First-principles data

a free-standing (111) film of 5 cation layers cut from polar orthorhombic (Pca21) ZrO2, polar axis c, with 1 × (O replaced by 2 F) on each face per 46 Å² cell
functional: r²SCAN+rVV10
remark: not checked against measurements; it may have no barrier to the lower form; only metastable
effective coordination number (ECN) in cation layer 1, counting from the positively polarised face: 5.8
effective coordination number (ECN) in cation layer 2, counting from the positively polarised face: 6.6
effective coordination number (ECN) in cation layer 3, counting from the positively polarised face: 6.4
effective coordination number (ECN) in cation layer 4, counting from the positively polarised face: 6.4
effective coordination number (ECN) in cation layer 5, counting from the positively polarised face: 5.5

polar o-phase (Pca21) Hf0.5Zr0.5O2 (010) film with 6 layers of metal ions and vacuum on both sides, polar axis c, Hf and Zr in alternate planes, with 2 HF taken up on each face per 27 Å² cell
functional: r²SCAN+rVV10
remark: not checked against measurements
ECoN in cation layer 1 from the surface (mean of both sides): 6.6
ECoN in cation layer 2 from the surface (mean of both sides): 6.8
ECoN in cation layer 3 from the surface (mean of both sides): 6.8

a free-standing (010) film of 6 cation layers cut from monoclinic (P21/c) HfO2, with 1 × (O added as a peroxide) on each face per 26 Å² cell
functional: r²SCAN+rVV10
remark: not checked against measurements
ECoN in cation layer 1 from the surface (mean of both sides): 6.6
ECoN in cation layer 2 from the surface (mean of both sides): 6.7
ECoN in cation layer 3 from the surface (mean of both sides): 6.6

a free-standing (11-20) film of 8 cation layers cut from α (corundum, R-3c) Al2O3, indexed on a 4.8 × 4.8 × 13.0 Å cell, bare
functional: r²SCAN+rVV10
remark: not checked against measurements
ECoN in cation layer 1 from the surface (mean of both sides): 4.5
ECoN in cation layer 2 from the surface (mean of both sides): 5.8
ECoN in cation layer 3 from the surface (mean of both sides): 5.8
ECoN in cation layer 4 from the surface (mean of both sides): 5.8

a free-standing (101) film of 4 cation layers cut from anatase (I41/amd) TiO2, 2×1 cell, with 2 HCl taken up on each face per 39 Å² cell
functional: r²SCAN+rVV10
remark: not checked against measurements
ECoN in cation layer 1 from the surface (mean of both sides): 5.9
ECoN in cation layer 2 from the surface (mean of both sides): 5.9

freestanding (01-12)-oriented α-Ga2O3 (corundum structure, R-3c) film 14 cation layers thick, indexed on a 5.0 × 5.0 × 13.4 Å cell, bare
functional: r²SCAN+rVV10
remark: not checked against measurements
ECoN in cation layer 1 from the surface (mean of both sides): 4.7
ECoN in cation layer 2 from the surface (mean of both sides): 5.75
ECoN in cation layer 3 from the surface (mean of both sides): 5.7
ECoN in cation layer 4 from the surface (mean of both sides): 5.7
ECoN in cation layer 5 from the surface (mean of both sides): 5.75
ECoN in cation layer 6 from the surface (mean of both sides): 5.7